First-principles data

WC gives AgSc2CSn (P4/mmm) a density of electronic states g(E) within roughly 0.2 eV on either side of the Fermi level of 0.403 states/eV per atom.
mTASK predicts that CoAl2 (I4/mmm) (remark: doubtful: a missing or small moment may come from starting with too little spin, or none) has a density of electronic states g(E) within roughly 0.2 eV on either side of the Fermi level of 0.457 states/eV per atom and an average band velocity magnitude at E_F of 3.340 10⁵ m/s.
MACE-MPA-0 (machine-learned potential) gives HfZrSnO6 (P3m1) (remark: without LO-TO splitting) a top zone-centre optical mode of 600 cm⁻¹.
LDA gives SnTe (P63/mmc) (started as NiAs type) a R(589 nm) of 65.91 %, a n at 589 nm of 4.482, an Im(ñ) at 589 nm of 4.748, a n at 193 nm of 0.506 and an Im(ñ) at 193 nm of 1.861. Measurements on SnTe (Fm-3m) find a refractive index of 6.5 (at 1000 nm, 298 K).
PET-OMAD-S (machine-learned potential) predicts that InGa3P2As2 (P3m1) has a cell volume per atom of 23 Å³ per atom.
SevenNet-0 (machine-learned potential) predicts that Zr3IrCoNiAl3 (P-62c) has a polycrystalline transverse sound velocity of 1.703 km s⁻¹ and an elastic-constant Debye temperature T_D of 225.8 K.
MVS gives L12 TiCo3 (+1.5% (110) biaxial strain) (remark: doubtful) a density of electronic states g(E) within roughly 0.2 eV on either side of the Fermi level of 0.952 states/eV per atom, an average band velocity magnitude at E_F of 2.495 10⁵ m/s, a spin polarisation in the vicinity of the Fermi level of -91.95 % and a largest local spin magnetic moment μ_spin of 1.304 μ_B.
GGA-PBEsol predicts that RbAlSe2O8 (P-3m1) (at 12 GPa) has a calculated energy band gap of 3.4 eV.
r²SCAN predicts that bismuthyl fluoride (R-3m) has an elastic constant C33 of 101.2 GPa, an elastic constant C44 of 31.53 GPa, a Poisson's ratio (Voigt–Reuss–Hill average) of 0.303, a longitudinal wave velocity of the polycrystalline aggregate of 3.823 km s⁻¹, a polycrystalline transverse sound velocity of 2.034 km s⁻¹ and an elastic-constant Debye temperature T_D of 271.5 K.
r2SCAN-L predicts that CaRhN (P42/mmc) has a cell volume per atom of 16 Å³ per atom.
MACE-MPA-0 (machine-learned potential) gives Rh3Ru5 (P2/m) a cell volume per atom of 14 Å³ per atom.
LDA gives Ni2CoCuIn2 (P3m1) (+3% (0001) biaxial strain) a density of electronic states g(E) within roughly 0.2 eV on either side of the Fermi level of 0.710 states/eV per atom, a spin polarisation in the vicinity of the Fermi level of -4.85 % and a largest local spin magnetic moment μ_spin of 0.459 μ_B.
HSE06+BSE predicts that MgCdC2O6 (R-3) (lattice parameters set to MgFeC2O6 values) has a lowest direct exciton binding energy of 2.640 eV, a photon energy of the first optically allowed exciton resonance of 5.611 eV and a refractive index at 589 nm including excitonic effects of 1.803.
GW (G₀W₀@r2SCAN) predicts that Pb4SnSe5 (R-3m) (at 1.5 GPa) has a calculated minimum direct band gap of 0.280 eV.
HSE predicts that ScWN3 (C2/m) has a calculated energy band gap of 1.3 eV.
r²SCAN gives rock-salt InAs (Fm-3m) (at 2 GPa) an a-axis lattice constant of 5.637 Å, a crystal density of 7.036 g/cm³, a nearest-neighbor distance averaged over all atoms of 2.819 Å, a minimum first-shell distance around As of 2.819 Å, a d_max from As to its first coordination shell of 2.819 Å and a dilatation ΔV/V of -2.579 %. Experiment gives InAs (zincblende, F-43m) at ambient pressure a density of 5.667 g/cm³.
GGA-PBEsol gives YbFe2O4 (R-3m) a largest local spin magnetic moment μ_spin of 3.088 μ_B.
MS-PBEl predicts that C8H6Br2N2 (Pca21) has a reciprocal of the direction-averaged inverse hole effective mass of 1.724 m₀.
WC predicts that LuCuNiGe2 (I-4m2) has a cell volume per atom of 16 Å³ per atom.
r2SCAN+rVV10 gives YIrIn (C2/m) a density of electronic states g(E) within roughly 0.2 eV on either side of the Fermi level of 0.464 states/eV per atom.
BEEF-vdW predicts that PbHg3Te4 (P-43m) (remark: without LO-TO splitting) has a top zone-centre optical mode of 107 cm⁻¹.
HSE gives Cd6Zn (R-3) a formation energy of 0.0 eV/atom.
HSE06+D3 gives Hf4O4TeS3 (I4mm) (I4mm configuration, 43% heteroatomic pairs) an energy per atom referenced to the I4mm-ordered phase with 57% unlike pairs of 0.004 meV/atom.
r²SCAN gives NbFeAs (P-62m) (remark: not the ground state; doubtful: it relaxed to a cell whose proportions differ from the given one's by over 8%; without LO-TO splitting) a top zone-centre optical mode of 287 cm⁻¹.
HSEsol gives Ti4MnSe8 (R-3m) a calculated energy band gap of 0.0 eV.
evGW0@r2SCAN predicts that In2Al2BP5 (Cm) (+2.4% biaxial strain in the (010) plane) has a calculated energy band gap of 1.6 eV.
SevenNet-0 (machine-learned potential) predicts that In4C3 (R-3m) has a lowest zone-center optical phonon frequency (negative if imaginary) of 57.45 cm⁻¹.
HSE gives Ga3PAs2 (P-3m1) (on the lattice of In3PAs2) a calculated energy band gap of 0.0 eV.
PET-MAD-S 1.6 (machine-learned potential) gives Mg2Hg2ZnTe5 (R3m) a lowest zone-center optical phonon frequency (negative if imaginary) of -31.06 cm⁻¹.
GGA-PBEsol predicts that MgAgAlSe3 (Cm) (-3% [010] uniaxial strain) has a m_e* of 0.14 m₀.
optPBE-vdW predicts that HgBeP (P63/mmc) (lattice parameters set to NaBeP values) has a density of electronic states g(E) within roughly 0.2 eV on either side of the Fermi level of 0.299 states/eV per atom.
r2SCAN+D3(BJ) gives XeC2O4F2 (C2/m) (-4.5% (100) biaxial strain) a calculated minimum direct band gap of 3.843 eV.